DFT-r2SCAN gives the Sc–Si complex (Sc<sub>Hf</sub>–Si<sub>Hf</sub>) in m-hafnium dioxide (charge -1) (remark: such values missed their lab check, which had only other elements) an initial-state Hf 4f binding-energy shift from the perfect crystal (one atom 3.7 Å from the defect's centre) of -0.47 eV, an initial-state Hf 4f binding-energy shift from the perfect crystal (one atom 4.3 Å from the defect's centre) of -0.41 eV, an initial-state Hf 4f binding-energy shift from the perfect crystal (one atom 4.4 Å from the defect's centre) of -0.25 eV and an initial-state Hf 4f binding-energy shift from the perfect crystal (one atom 4.9 Å from the defect's centre) of -0.50 eV.